Simulation summary

Task: estimate the r2SCAN result for Sr2Fe3O3S2 (space group Pbam).
Answer: net spin moment 0.00 μ_B/atom

Task: estimate the r2SCAN result for Fe7Ir (space group Im-3m).
Answer: net spin moment 2.50 μ_B/atom